We ran SevenNet-0+D3(BJ) (machine-learned potential) on a (1 0 0)-oriented tetragonal NbPO$_{5}$ surface in P4/nmm, No. 129 (16.1 Å thick film) and found that its surface energy is 1.28 J/m2.
We ran PBE on a (1 0 0)-oriented tetragonal PbSi$_{2}$Ge$_{3}$ surface in I$\bar{4}$m2, No. 119 (4.1 Å thick film) and found that its surface energy is 0.60 J/m2.
We ran PET-MAD-S 1.6 (machine-learned potential) on a (1 0 0)-oriented tetragonal SnSb surface in P4/mmm, No. 123 (15.5 Å thick film) and found that its surface energy is 0.36 J/m2.
We ran PBE on a (0 1 0)-oriented m-HfO$_{2}$ surface (10.3 Å thick film) (remark: doubtful: it includes the strain energy of another functional's geometry) and found that its surface energy is 2.55 J/m2.
When a (1 0 0)-oriented tetragonal PtHgPb$_{4}$ surface in I422, No. 97 (11.3 Å thick film) is calculated with PBE, the surface energy is 0.31 J/m2.
When a (1 1 0)-oriented tetragonal Co$_{2}$CdSi surface in P4/mmm, No. 123 (3.9 Å thick film) is calculated with PBEsol (remark: doubtful: it includes the strain energy of another functional's geometry), the surface energy is 2.00 J/m2.
We ran PBEsol on a (1 1 0)-oriented tetragonal PtAl surface in P4/mmm, No. 123 (13.7 Å thick film) (remark: doubtful: it includes the strain energy of another functional's geometry) and found that its surface energy is 1.11 J/m2.
When a (11$\bar{2}$0)-oriented rhombohedral ZnSiN$_{2}$ surface in R3m, No. 160 (4.6 Å thick film) is calculated with PET-OMat-S (machine-learned potential), the surface energy is 1.31 J/m2.
We ran PBEsol on a (0 1 0)-oriented monoclinic Sc$_{2}$In$_{3}$AlN$_{6}$ surface in C2/m, No. 12 (9.6 Å thick film) and found that its surface energy is 1.92 J/m2.
We ran PBEsol on the (100) surface of TaMo in Cmmm (6.4 Å film) and found that its surface energy is 3.68 J/m2.
We ran r2SCAN on a (11$\bar{2}$0)-oriented rhombohedral ordered SnS$_{0.5}$Te$_{0.5}$ surface in R$\bar{3}$m, No. 166 (8.5 Å thick film) (remark: doubtful: it includes the strain energy of another functional's geometry) and found that its surface energy is 0.15 J/m2.
We ran LDA on a (1 0 0)-oriented tetragonal LuNi$_{2}$B$_{2}$C surface in I4/mmm, No. 139 (3.4 Å thick film) and found that its surface energy is 2.61 J/m2.
When a (0001)-oriented rhombohedral Pt$_{3}$PdBi$_{8}$ surface in R$\bar{3}$, No. 148 (11.7 Å thick film) is calculated with PET-OMat-S (machine-learned potential), the surface energy is 0.63 J/m2.
We ran PET-OMat-S (machine-learned potential) on a (1 0 0)-oriented orthorhombic CoAuSi$_{2}$ surface in Pmn2$_{1}$, No. 31 (3.5 Å thick film) and found that its surface energy is 1.04 J/m2.
We ran LDA on the (11-20) surface of SnP in P-3m1 (6.2 Å film) (remark: doubtful: it includes the strain energy of another functional's geometry) and found that its surface energy is 0.57 J/m2.
We ran PBE on a (10$\bar{1}$0)-oriented rhombohedral ZrTaB$_{2}$ surface in R$\bar{3}$m, No. 166 (5.8 Å thick film) and found that its surface energy is 2.65 J/m2.